ZnAl2O4 spinel (Fd-3m), -2% biaxial strain in the (110) plane; DFT (PBEsol); theoretical band-gap energy: 4.0 eV